DFT results

Ta(NMe2)5 adsorbed on a free monolayer of WS2, coverage 0.72 per nm², intact by r²SCAN+rVV10 => min. nonbonded d(H···S), H in adsorbate, S in surface 2.86 Å, maximum adsorption-induced Ta–N bond length change 0.016 Å